Computed values

compound & case & method & remark & Fermi contact term of the ⁶⁹Ga nucleus [MHz] & ⁶⁹Ga principal HFCC (smallest in magnitude) [MHz] & intermediate-magnitude principal value of the ⁶⁹Ga hyperfine tensor [MHz] & principal value of A(⁶⁹Ga) with the largest magnitude [MHz] \\
\hline
low-density amorphous InGaZnO4 (4.75 g/cm³) & Ga atom (neighbours O at 1.82, 1.85, 1.89 and 1.90 Å; nearest metal In at 3.02 Å; 4.72 Å from the defect) at an O vacancy (charge +1; the missing O was bonded to 2 In and 1 Zn; nearest metals In at 2.1 Å, Zn at 2.5 Å, In at 2.5 Å, Ga at 3.1 Å and Ga at 3.6 Å) & HSE06 on r2SCAN geometries & not checked against measurements; a learned potential made the glass; this method's Ga and In couplings were 30 to 70% too small in two measured radicals; the isotropic part lacks core polarization; this form is never the stable one in HSE06 & 50.4 & 48.1 & 48.7 & 54.2 \\
gallium zinc oxide (amorphous, 5 Ga per 1 Zn) & Ga atom (neighbours O at 1.89, 1.89 and 1.91 Å; H at 1.84 Å; nearest metal Ga at 2.63 Å; 1.7 Å from the defect) at an O vacancy holding one H (charge 0; as H on metal; the missing O was bonded to 3 Ga; nearest metals Ga at 1.7 Å, Ga at 1.9 Å, Ga at 2.1 Å, Ga at 3.4 Å and Ga at 3.5 Å) & r2SCAN meta-GGA & not checked against measurements; a learned potential made the glass; it may ionize in a larger cell; this method's Ga and In couplings were 30 to 70% too small in two measured radicals; the isotropic part lacks core polarization; this form is never the stable one in HSE06 & 838 & 805 & 809 & 901 \\